First-principles data

Within DFT-r2SCAN, Zr4Pt3NiGe4 (R3m) is found to have a hole mass (harmonic mean over directions) of 0.458 m_e.
ordered W0.5Mo0.5O3 (#160) was studied in AM05, where its hole mass (harmonic mean over directions) equals 1.678 m_e.